DFT results

| formula | space group | system | method | remark | result |
|---|---|---|---|---|---|
| amorphous SiO2 with 4.1 Si-CH3 groups/nm² | - | F atom (in a molecule with no bond to the surface; bonded to C; one of 3 alike) of intact adsorbed CF3COOH, coverage 0.69 per nm² | r²SCAN ΔSCF on r²SCAN+rVV10 geometries | not checked against measurements; one small patch, and a learned potential made the glass | core-level F 1s binding-energy shift (relative to F bonded to C in gaseous CF3COOH) -1.15 eV; initial-state part of the F 1s shift (relative to F bonded to C in gaseous CF3COOH) -0.27 eV; final-state (screening) part of the F 1s shift (relative to F bonded to C in gaseous CF3COOH) -0.88 eV |
| Mn in place of one Mo atom in the top plane of the stepped Mo(321) surface | - | - | r²SCAN+rVV10 on rescaled rev-vdW-DF2 geometries | the same calculation in rev-vdW-DF2 missed its lab check on pure metals; reference state: its moment differs between functionals, so its structure may too | segregation energy (from the like site 4.0 Å deep, negative if this site is favored) -0.86 eV |
| Hf1 O4 Si1 | I4_1/amd, tetragonal | Si vacancy (V_Si), charge -1, spin 1/2, about C1 symmetry, nucleus: O with 1 O at 1.31 Å, part of the defect and with the most spin | HSE06 | - | net p spin on the atom (in its PAW sphere) 0.570 electrons |
| the gas-phase reaction GaMe2(NHiPr) → GaMe2(NH2) + propene | - | - | ωB97M-V//PBE0-D3(BJ) | not checked against measurements | activation enthalpy at 298 K (one step) 294.4 kJ/mol; Gibbs energy of activation at 298 K and 1 bar (one step) 294 kJ/mol; Gibbs energy of activation at 500 K and 1 bar (one step) 294 kJ/mol; Gibbs energy of activation at 700 K and 1 bar (one step) 293 kJ/mol |
| Si-substituted GaN (P63mc, Ga-site dopant fraction 2.78%, dopant concentration 1.2×10²¹ cm⁻³) | - | periodic array of neutral dopants, at the undoped r2SCAN lattice | r2SCAN | the same calculation in HSE06 missed its lab check | change from spin-orbit coupling in the optical effective mass (undoped host with as many electrons in rigid bands) 0.0 % |
| c-In2O3 | - | O vacancy (V_O), in its lowest form at each charge | HSE06 | the supercell may bias an open shell's anisotropy; a charge isn't stable at this strain; not checked against measurements | change in formation energy at +2% biaxial strain in the (001) plane in the most favourable orientation (charge +1, Fermi level at the valence band top) -93 meV |
| amorphous InGaZnO4 | - | O atom (bonded to 2 In, 1 Ga and 1 Zn; 3.26 Å from the defect) at an O vacancy (charge 0; the missing O was bonded to 1 Ga and 3 Zn; nearest metals Zn at 1.7 Å, Zn at 1.8 Å, Ga at 1.8 Å, Zn at 2.6 Å and In at 3.4 Å) | LAK on r²SCAN geometries | such values missed their lab check; a learned potential made the glass; the sign means little, as η is near 1 | quadrupole coupling C_Q of ¹⁷O -1.02 MHz |
| Y-doped layered hexagonal Al0.83Sc0.17N (4.17% of cation sites, layers held flat) | - | stress-free, one quasi-random Al38Sc8Y2N48 cell | LDA | not checked against measurements | lattice constant a 3.369 Å; lattice constant c 4.226 Å |